Calculated properties

Q: What does PBEsol give for the step along [1-210] (that of faces tilted towards (10-10)) on the (10-11) surface of Ru (P63/mmc) (unreconstructed, terrace ending in a close pair of planes, one layer high, from the vicinal (40-43) surface with terraces 18.2 Å wide, lowest-energy edge termination in PBEsol, whose least coordinated atom is Ru with 8 neighbours)?
A: The decrease in step formation energy per step period upon structural relaxation is -2 meV, the excess broken bonds over the flat terrace per repeat unit of the step edge (bond length ≤ 3.15 Å) is 0.62, the translational period parallel to the ledge is 2.69 Å and the height of the surface step is 2.04 Å.